Computed values

According to transition-state theory on r2SCAN+rVV10, the reaction HfCp(NMe2)3 → C11H22HfN3* + H* (by C-H scission; HfCp(NMe2)3 = (cyclopentadienyl)tris(dimethylamido)hafnium) at a full inhibitor layer of methanethiol (bound by MeSH → CH3S* + ½ H2; 6.3 per nm²) on bare ruthenium(0001) (supercell area 1.57 nm², p_gas = 10 Pa) (remark: not checked against measurements; an unconfirmed saddle; the inhibitors move aside, over an unknown barrier; with estimated vibrations) has a Arrhenius activation energy of the reaction from the adsorbed state (250 °C) of 1.48 eV, a log10 of the prefactor of the reaction from the adsorbed state in s⁻¹ (250 °C) of 8.4, a log10 of the rate constant of the reaction from the adsorbed state in s⁻¹ (250 °C) of -5.9 and a log10 of the reaction probability per collision (250 °C) of -19.4. According to transition-state theory on HSE06-D3(BJ)//r2SCAN+rVV10, the reaction O-H* + Hf(NMe2)4 → O-Hf(NMe2)3* + HNMe2 (Hf(NMe2)4 = tetrakis(dimethylamido)hafnium) at a full inhibitor layer of bis(dimethylamino)dimethylsilane (bound by SiMe2(NMe2)2 + H* → SiC4H12N* + C2H7N; 0.7 per nm²) on methylated amorphous SiO2 with 2.8 × 10¹⁴ Si-CH3/cm² and 1.4 × 10¹⁴ OH/cm² (SiOCH model) (supercell area 1.45 nm², p_gas = 10 Pa) (remark: not checked against measurements; from a constrained structure, not a true saddle; one patch of a glass that a learned potential made; the slab may have a lower form; the top may be a constrained point on the way into the layer; with estimated vibrations) has a Arrhenius activation energy of the reaction from the adsorbed state (250 °C) of 0.58 eV, a log10 of the rate constant of the reaction from the adsorbed state in s⁻¹ (250 °C) of 4.3, a log10 of the reverse rate constant in s⁻¹ (250 °C) of -0.7 and a log10 of the reaction probability per collision (250 °C) of -6.9. At the transition-state theory on r2SCAN+rVV10 level, the reaction O-H* + WF6 → O-WF5* + HF at a full inhibitor layer of acetic acid (bound by AcOH + OH* → C2H3O2* + H2O; 5.4 per nm²), less one molecule per cell, on amorphous Al2O3 with 7.2 OH per nm² (1.11 nm² cell, gas at 10 Pa) (remark: not checked against measurements; one patch of a glass that a learned potential made; the reference layer relaxed to a lower form; the slab has a lower form; with estimated vibrations) shows a Arrhenius activation energy of the reaction from the adsorbed state (400 °C) of 1.59 eV, a log10 of the prefactor of the reaction from the adsorbed state in s⁻¹ (400 °C) of 11.0, a log10 of the rate constant of the reaction from the adsorbed state in s⁻¹ (400 °C) of -0.9, a log10 of the reverse rate constant in s⁻¹ (400 °C) of 7.6 and a log10 of the reaction probability per collision (400 °C) of -13.3. At the transition-state theory on optB88-vdW//r2SCAN+rVV10 level, the reaction [C2H3O2]* + Mo(cht)(CO)3 → [C2H3O2]Mo(cht)(CO)2* + CO (Mo(cht)(CO)3 = tricarbonyl(cycloheptatriene)molybdenum) at a full inhibitor layer of acetic acid (bound by AcOH + NH2* → C2H3O2* + NH3; 4.3 per nm²), less one molecule per cell, on amorphous Si3N4 surface with 4.3 NH2 nm⁻² and 4.3 NH nm⁻² (supercell area 1.16 nm², p_gas = 10 Pa) (remark: not checked against measurements; an unconfirmed saddle; its edge-sharing tetrahedra may be unusually reactive; one patch of a glass that a learned potential made; the slab has a lower form; with estimated vibrations) shows a Arrhenius activation energy of the reaction from the adsorbed state (250 °C) of 1.57 eV, a log10 of the rate constant of the reaction from the adsorbed state in s⁻¹ (250 °C) of -2.4, a log10 of the reverse rate constant in s⁻¹ (250 °C) of 6.1 and a log10 of the reaction probability per collision (250 °C) of -11.3. According to transition-state theory on r2SCAN+rVV10, the reaction C2H3O2* + H2 → AcOH + H* at a full inhibitor layer of acetic acid (bound by AcOH + OH* → C2H3O2* + H2O; 6.7 per nm²) on non-crystalline HfO2 with 6.7 surface OH groups per square nanometer (supercell area 1.19 nm², p_gas = 10 Pa) (remark: this method missed its lab check on layers' densities and losses; an approximate top, which may be no true saddle; an unconfirmed saddle; one patch of a glass that a learned potential made; with estimated vibrations) has a Arrhenius activation energy of the reaction from the adsorbed state (250 °C) of 2.12 eV, a log10 of the prefactor of the reaction from the adsorbed state in s⁻¹ (250 °C) of 11.5, a log10 of the rate constant of the reaction from the adsorbed state in s⁻¹ (250 °C) of -8.9, a log10 of the reverse rate constant in s⁻¹ (250 °C) of 12.0 and a log10 of the reaction probability per collision (250 °C) of -22.3. According to transition-state theory on r2SCAN+rVV10, the reaction Mo(CO)6 → Mo(CO)5* + CO* at a full inhibitor layer of bis(dimethylamino)dimethylsilane (bound by SiMe2(NMe2)2 → SiC4H12N* + C2H6N*; 1.3 per nm²) on bare tungsten(110) (supercell area 1.48 nm², p_gas = 10 Pa) (remark: not checked against measurements; from a constrained structure, not a true saddle; other bonds change too; the inhibitors move aside, over an unknown barrier; the rate leaves out the wait in a deeper state, so may be far too fast; the top may be a constrained point on the way into the layer; with estimated vibrations) has a Arrhenius activation energy of the reaction from the adsorbed state (250 °C) of 0.10 eV, a log10 of the prefactor of the reaction from the adsorbed state in s⁻¹ (250 °C) of 10.4, a log10 of the rate constant of the reaction from the adsorbed state in s⁻¹ (250 °C) of 9.5, a log10 of the reverse rate constant in s⁻¹ (250 °C) of -10.4 and a log10 of the reaction probability per collision (250 °C) of -3.7. At the transition-state theory on rev-vdW-DF2//r2SCAN+rVV10 level, the reaction C4H10O3P* + H2 → BuPO3H2 + H* at a full inhibitor layer of butylphosphonic acid (bound by BuPO3H2 + OH* → PC4H10O3* + H2O; 4.5 per nm²) on hydroxylated monoclinic ZrO2(-111) with 4.5 bridging OH nm⁻² (supercell area 1.33 nm², p_gas = 10 Pa) (remark: r2SCAN+rVV10 missed its lab check on layers' densities and losses; an unconfirmed saddle; the reference surface relaxed to a lower form; the saddle may be that of another motion; with estimated vibrations) shows a Arrhenius activation energy of the reaction from the adsorbed state (250 °C) of 2.64 eV, a log10 of the rate constant of the reaction from the adsorbed state in s⁻¹ (250 °C) of -14.8 and a log10 of the reaction probability per collision (250 °C) of -28.1. According to transition-state theory on r2SCAN+rVV10, the reaction O-H* + Si(nPr)(OMe)3 → O-Si(nPr)(OMe)2* + MeOH (Si(nPr)(OMe)3 = trimethoxy(propyl)silane) on Cu2O(100) with 5.6×10¹⁴ cm⁻² bridging OH (copper native oxide model) (supercell area 1.43 nm², p_gas = 10 Pa) (remark: this method missed its lab check on sticking probabilities) has a Arrhenius activation energy of the reaction from the adsorbed state (250 °C) of 0.97 eV, a log10 of the prefactor of the reaction from the adsorbed state in s⁻¹ (250 °C) of 10.6, a log10 of the rate constant of the reaction from the adsorbed state in s⁻¹ (250 °C) of 1.3, a log10 of the reverse rate constant in s⁻¹ (250 °C) of -1.3 and a log10 of the reaction probability per collision (250 °C) of -8.1. According to transition-state theory on rev-vdW-DF2//r2SCAN+rVV10, the reaction Si-H* + SiH3Cl → Si-Cl* + SiH4 on H-passivated Si(100)-2×1 with each dimer atom bonded to one H (supercell area 1.18 nm², p_gas = 10 Pa) (remark: this method missed its lab check on sticking probabilities) has a Arrhenius activation energy of the reaction from the adsorbed state (250 °C) of 1.58 eV, a log10 of the rate constant of the reaction from the adsorbed state in s⁻¹ (250 °C) of -2.4, a log10 of the reverse rate constant in s⁻¹ (250 °C) of -3.5 and a log10 of the reaction probability per collision (250 °C) of -16.3. According to transition-state theory on rev-vdW-DF2//r2SCAN+rVV10, the reaction Ru(tmm)(CO)3 → Ru(tmm)(CO)2* + CO* (Ru(tmm)(CO)3 = tricarbonyl(trimethylenemethane)ruthenium) at a full inhibitor layer of aniline (bound by aniline → C6H6N* + H*; 2.7 per nm²) on clean NiSi(010) (Pnma setting, b the shortest axis) (supercell area 1.13 nm², p_gas = 10 Pa) (remark: not checked against measurements; from a constrained structure, not a true saddle; the slab has a lower form; with estimated vibrations) has a Arrhenius activation energy of the reaction from the adsorbed state (250 °C) of 1.20 eV, a log10 of the rate constant of the reaction from the adsorbed state in s⁻¹ (250 °C) of -0.6, a log10 of the reverse rate constant in s⁻¹ (250 °C) of 11.3 and a log10 of the forward rate per site in s⁻¹, ignoring the reverse reaction (250 °C) of -8.7. According to transition-state theory on r2SCAN+rVV10, the reaction O-H* + Ru(EtCp)2 → O-Ru(EtCp)* + EtCpH (Ru(EtCp)2 = bis(ethylcyclopentadienyl)ruthenium) at a full inhibitor layer of pyridine (bound by pyridine + H* → C5H6N*; 1.4 per nm²), less one molecule per cell, on non-crystalline TiO2 with 4.1 surface OH groups per square nanometer (supercell area 1.46 nm², p_gas = 10 Pa) (remark: not checked against measurements; one patch of a glass that a learned potential made; with estimated vibrations) has a Arrhenius activation energy of the reaction from the adsorbed state (250 °C) of 1.72 eV, a log10 of the prefactor of the reaction from the adsorbed state in s⁻¹ (250 °C) of 13.0, a log10 of the rate constant of the reaction from the adsorbed state in s⁻¹ (250 °C) of -3.6, a log10 of the reverse rate constant in s⁻¹ (250 °C) of 8.0, a Arrhenius activation energy of desorption of the gaseous product (250 °C) of 0.85 eV and a log10 of the prefactor of desorption of the gaseous product in s⁻¹ (250 °C) of 18.3. According to transition-state theory on optB88-vdW//r2SCAN+rVV10, the reaction C2H3O2* + NH3 → AcOH + NH2* at a full inhibitor layer of acetic acid (bound by AcOH → C2H3O2* + ½ H2; 6.7 per nm²) on bare copper(111) (supercell area 1.48 nm², p_gas = 10 Pa) (remark: r2SCAN+rVV10 missed its lab check on layers' densities and losses; includes a rearrangement of the surface; other bonds change too) has a Arrhenius activation energy of the reaction from the adsorbed state (250 °C) of 0.62 eV and a log10 of the rate constant of the reaction from the adsorbed state in s⁻¹ (250 °C) of 6.7. According to transition-state theory on rev-vdW-DF2//r2SCAN+rVV10, the reaction [C4H9S]* + RuO4 → [C4H9S]ORuO3* at a full inhibitor layer of butanethiol (bound by BuSH → C4H9S* + ½ H2; 5.6 per nm²) on bare TiN(100) (1.78 nm² cell, gas at 10 Pa) (remark: not checked against measurements; from a constrained structure, not a true saddle; the reference layer relaxed to a lower form; the top may be a constrained point on the way into the layer; with estimated vibrations) has a Arrhenius activation energy of the reaction from the adsorbed state (250 °C) of 1.33 eV, a log10 of the rate constant of the reaction from the adsorbed state in s⁻¹ (250 °C) of -0.7 and a log10 of the reaction probability per collision (250 °C) of -12.7. According to transition-state theory on optB88-vdW//r2SCAN+rVV10, the reaction Mo(cht)(CO)3 → Mo(cht)(CO)2* + CO (Mo(cht)(CO)3 = tricarbonyl(cycloheptatriene)molybdenum) on non-crystalline Ta2O5 with 4.7 surface OH groups per square nanometer (supercell area 1.27 nm², p_gas = 10 Pa) (remark: r2SCAN+rVV10 missed its lab check on sticking probabilities; one patch of a glass that a learned potential made; other bonds change too; the slab has a lower form) has a Arrhenius activation energy of the reaction from the adsorbed state (250 °C) of 1.59 eV, a log10 of the rate constant of the reaction from the adsorbed state in s⁻¹ (250 °C) of -3.2, a log10 of the reverse rate constant in s⁻¹ (250 °C) of 5.8 and a log10 of the reaction probability per collision (250 °C) of -8.2. According to transition-state theory on optB88-vdW//r2SCAN+rVV10, the reaction Hf(NMe2)4 → C8H23HfN4* + H* (by C-H scission; Hf(NMe2)4 = tetrakis(dimethylamido)hafnium) at a full inhibitor layer of butanal (bound by butanal → C4H7O* + H*; 3.8 per nm²), less one molecule per cell, on clean TiSi2(001) with the C54 structure (supercell area 1.57 nm², p_gas = 10 Pa) (remark: not checked against measurements; the inhibitors move aside, over an unknown barrier; the slab has a lower form; with estimated vibrations) has a Arrhenius activation energy of the reaction from the adsorbed state (250 °C) of 1.31 eV, a log10 of the rate constant of the reaction from the adsorbed state in s⁻¹ (250 °C) of -4.5 and a log10 of the reaction probability per collision (250 °C) of -11.1. According to transition-state theory on HSE06-D3(BJ)//r2SCAN+rVV10, the reaction Ru(dmbd)(CO)3 → Ru(dmbd)(CO)2* + CO (Ru(dmbd)(CO)3 = tricarbonyl(2,3-dimethylbutadiene)ruthenium) on OH-terminated a-WO3 (4.1 OH/nm²) as a model for tungsten native oxide (supercell area 1.46 nm², p_gas = 10 Pa) (remark: r2SCAN+rVV10 missed its lab check on sticking probabilities; a lower path may exist; one patch of a glass that a learned potential made) has a Arrhenius activation energy of the reaction from the adsorbed state (250 °C) of 1.50 eV, a log10 of the rate constant of the reaction from the adsorbed state in s⁻¹ (250 °C) of -1.0, a log10 of the reverse rate constant in s⁻¹ (250 °C) of 10.8 and a log10 of the reaction probability per collision (250 °C) of -13.6.